DFT results

According to r2SCAN, orthorhombic ordered TiNI$_{0.5}$Cl$_{0.5}$ (space group #59) has a net spin moment of 0.00 μB/atom.

According to PBE, tetragonal B$_{2}$C$_{2}$Lu (space group #127) has a net spin moment of 0.00 μB/atom.

At the r2SCAN+rVV10 level, trigonal Bi$_{2}$Cl$_{9}$Rb$_{3}$ (space group #150) shows a net spin moment of 0.00 μB/atom.

According to r2SCAN, orthorhombic FeNiP (space group #62) has a net spin moment of 0.00 μB/atom.

At the PBE level, cubic Ag$_{2}$CeMg (space group #225) shows a net spin moment of 0.00 μB/atom.

According to r2SCAN+rVV10, tetragonal Au$_{2}$I$_{4}$KTl (space group #97) has a net spin moment of 0.00 μB/atom.

At the r2SCAN+rVV10 level, trigonal Al$_{2}$Br$_{2}$MgTe$_{2}$ (space group #156) shows a net spin moment of 0.00 μB/atom.

At the r2SCAN+rVV10 level, CsSnSbSe3 (space group Cm) shows a net spin moment of 0.00 μB/atom.